With PBE0@PBE, we obtain for the (101̄0) CaCsBr₃ surface [P6₃/mmc] (20.0 Å thin film) an electron affinity of 0.82 eV. With GGA-PBEsol, we obtain for ordered Mg₀.₈Zn₀.₂O [I4/mmm] a bulk modulus of 166 GPa.